Computed values

Co2Ni3Si10 in #71, under biaxial strain of +1% in the (001) plane by PBEsol -> maximum first-shell bond length around nickel 2.361 angstrom, out-of-plane strain normal to (001) -0.728 %
HfTiCl8 in P2 by LDA (remark: doubtful: it includes the strain energy of another functional's geometry) -> enthalpy of formation -1.91 eV per atom